Calculated properties

WNiP [P-62m, No. 189], -3.6% uniaxial strain parallel to [0001]
functional: rSCAN
DOS within ~0.2 eV of EF: 0.672 states/eV per atom

iron diboride [P6/mmm, No. 191], lattice parameters set to AlB₂ values
functional: PBEsol+SOC
DOS within ~0.2 eV of EF: 0.705 states/eV per atom
largest on-site spin moment: 2.537 μ_B
magnitude of the largest atomic orbital magnetic moment: 0.031 μ_B